Computed values

Task: estimate the r2SCAN+rVV10 result for the reaction Sr-O + H2O → Sr-OH + H-O of one molecule with one Sr-O bond in SrTiO₃ in non-crystalline form (at one 2.59 Å bond picked as typical, with the attacked Sr bonded to 7 O, and the leaving O to 1 Ti and 3 Sr at angles of 89°, 97° and 110° to the bond, in the product) (remark: a learned potential made the glass; other bonds change too; the attacked bond doesn't fully break).
Answer: Sr–O distance (attacked atom to leaving atom) 2.91 Å, Sr–O distance (attacked atom to the molecule's O) 2.80 Å, O–H distance (O from the molecule, H the transferred atom) 1.58 Å and distance d(O–H) between the leaving and transferred atoms 1.02 Å